DFT results

## tetragonal La$_2$FeAlO$_6$ (P4/mmm, tetragonal)
DFT (PBEsol) results
DOS near E$_F$ (about ±0.2 eV): 0.257 states/eV per atom
spin polarization ratio near the Fermi energy: -57.51 %
largest single-site spin moment (m$_{max}$): 2.069 μB

## orthorhombic NbMo$_2$ (Fmmm, orthorhombic)
AM05 results
DOS near E$_F$ (about ±0.2 eV): 0.533 states/eV per atom
average band velocity magnitude at E$_F$: 7.855 10⁵ m/s